Simulation summary

* LaSb₃O₆(PO₄)₂ (R3̄m), point defect Hᵢ: the study of a defect in DD-RSH-CAM (with r²SCAN+rVV10's lattice and size correction) DD-RSH-CAM formation energy of H_i⁺ at the VBM referenced to H₂ gas -4.45 eV